DFT results

Within transition-state theory on rev-vdW-DF2//r2SCAN+rVV10, bis(hexafluoroacetylacetonato)copper adsorbed on a full inhibitor layer of (dimethylamino)trimethylsilane (bound by SiMe3(NMe2) → SiC5H14N* + ½ H2; 1.9 per nm²), less one molecule per cell, on clean Ru(0001) (lateral cell area 1.57 nm², under 10 Pa of gas) (remark: not checked against measurements; with estimated vibrations) is found to have a base-10 logarithm of the equilibrium fractional coverage of the intact adsorbate at 250 °C, without reactions of 0.0.